a-InGaZnO4, O atom (bonded to 1 In, 2 Ga and 1 Zn; 3.09 Å from the defect) at an O vacancy (charge 0; the missing O was bonded to 2 Ga and 1 Zn; nearest metals Ga at 1.6 Å, Ga at 1.6 Å, Zn at 2.0 Å, Zn at 3.8 Å and In at 3.8 Å)
functional: HSE06 on r2SCAN geometries
remark: such values missed their lab check; a learned potential made the glass
¹⁷O quadrupole coupling C_Q (eQV_zz/h): 3.01 MHz